Simulation summary

ordered Hg0.5Zn0.5Se0.125S0.125Te0.75 (P1) was studied in HSE06 (remark: doubtful: it includes the strain energy of another functional's geometry), where its enthalpy of mixing ΔH_mix from the Cm end members Hg2Zn2STe3 and Hg2Zn2SeTe3 equals -0.254 meV/atom.